{"compound": "Sc7Ni2Ga", "space_group": "Cmc21", "method": "r2SCAN", "formation energy [eV per atom]": -0.31}
{"compound": "LaHS", "space_group": "P-6m2", "method": "r2SCAN", "magnetic moment [μB per atom]": 0.00}
{"compound": "CoSiSe", "space_group": "P2₁/c", "method": "r2SCAN+rVV10", "volume [Å³ per atom]": 14.8}
{"compound": "In4Bi3Sb", "space_group": "P4mm", "method": "r2SCAN+rVV10", "shear modulus [GPa]": 17, "Young's modulus [GPa]": 44}
{"compound": "molybdenum mononitride", "space_group": "P6₃/mmc", "method": "r2SCAN", "magnetic moment [μB per atom]": 0.00}
{"compound": "Nb₆N₇", "space_group": "R3̄", "system": "(32̄1̄2) surface plane", "method": "PBEsol", "surface energy [J/m²]": 1.43}
{"compound": "ZnBeS2", "space_group": "I-42d", "method": "HSE06", "calculated band gap [eV]": 4.12}
{"compound": "Ra₂ZrTiO₆", "space_group": "Fm3̄m", "method": "r2SCAN", "electronic permittivity by r2SCAN": 5.23}
{"compound": "Zn₃Al₂Si₇Se₄", "space_group": "P4̄m2", "method": "r2SCAN", "magnetic moment [μB per atom]": 0.00}
{"compound": "Bi3Rh3O11", "space_group": "Pmn21", "system": "(014) surface", "method": "r2SCAN", "surface energy [J/m²]": 0.93}
{"compound": "WSi2As2P2", "space_group": "R3m", "system": "temperature: 300", "method": "r2SCAN+rVV10", "lattice thermal conductivity along c at 300 K by the Boltzmann equation in r2SCAN [W/(m K)]": 5.38}
{"compound": "zinc-blende BeS", "space_group": "F-43m", "method": "r2SCAN", "change of the gap with temperature near 300 K at a fixed lattice, with r2SCAN's phonons [meV/K]": -0.322}
{"compound": "KTlS", "space_group": "Pnma", "system": "(0 0 1) surface plane", "method": "PBEsol", "surface energy [J/m²]": 0.22}
{"compound": "Co₂FeAu₃O₆", "space_group": "C2/m", "system": "(1 0 0) surface plane", "method": "r2SCAN+U", "surface energy [J/m²]": 0.99}
{"compound": "Hf₄N₃F₂", "space_group": "P3̄m1", "method": "r2SCAN+D4, with independent particles", "film's extinction coefficient k at 193 nm": 0.85, "film's refractive index n at 193 nm": 2.13}
{"compound": "K₃Mo₄O₁₂", "space_group": "Im3̄m", "method": "r2SCAN, from the optical spectrum", "plasma energy of the free electrons [eV]": 4.77}
{"compound": "TaVC", "space_group": "P3m1", "method": "r2SCAN", "density [g/cm³]": 10.92, "energy above competing phases [meV/atom]": 58, "cohesive energy [eV/atom]": 7.32, "states at Fermi level [per eV per atom]": 0.30}
{"compound": "K₄In₃GaP₄", "space_group": "Pm", "method": "r2SCAN", "formation energy [eV per atom]": -0.52}
{"compound": "Mn2SiO4", "space_group": "Fd-3m", "method": "r2SCAN+U", "shear modulus [GPa]": 80, "Young's modulus [GPa]": 209, "experimental value": "Mn2SiO4 (olivine, Pnma): shear modulus 54 GPa (single crystal, 298 K, isotropic average)"}
{"compound": "ilmenite-type TiSnO3", "space_group": "R-3", "method": "r2SCANh", "magnetic moment [μB per atom]": 0.00}
{"compound": "Ga₃AlP₄", "space_group": "P4̄3m", "method": "Boltzmann equation in the hybrid HSE06", "share of the lattice thermal conductivity that is tunnelling between modes at 300 K by the Boltzmann equation in HSE06 [%]": 0.34, "ratio of the best direction's lattice thermal conductivity to the worst's at 300 K by the Boltzmann equation in HSE06": 1.00, "lattice thermal conductivity in HSE06 at 300 K in the worst direction [W/(m K)]": 62.0, "mean width of the phonons, as a share of their frequency, at 300 K by the Boltzmann equation in HSE06 [%]": 0.56, "mean lattice thermal conductivity at 300 K by the Boltzmann equation in HSE06 [W/(m K)]": 62.15}
{"compound": "CuAuSiTe3", "space_group": "Cc", "system": "temperature: 600, bands: hse06, carriers: electrons, doping: 19", "method": "phonons at Γ and the response to a field (r2SCAN)", "static permittivity, as AMSET was given it": 17.2, "polar phonon's effective energy [meV]": 15}
{"compound": "FeCoSi₂", "space_group": "P2₁/m", "system": "(1 0 1) surface plane", "method": "r2SCAN", "surface energy [J/m²]": 2.27}
{"compound": "Sr₂AlVO₆", "space_group": "Fm3̄m", "method": "r2SCAN", "magnetic moment [μB per atom]": 0.00}